Computed values

crystal & space group & case & observed & theory & computed band gap [eV] \\
\hline
Hf₂TiC₃ & #71 & same cell size and shape as Nb₂TiC₃ & - & DFT (PBEsol) & 0.00 \\
AlB2-type TiB₂ & #191 & under biaxial strain of +2% in the (0001) plane, other dimensions fixed & unstrained TiB2 (P6/mmm): band gap 0 eV (a metal, no gap) & DFT (r2SCAN) & 0.00 \\
GaBAs₂ & #115 & under biaxial strain of +2.4% in the (001) plane, other dimensions fixed & - & MS2 & 0.92 \\
CaNiF₃ & #221 & - & - & DFT (PBE) & 0.00 \\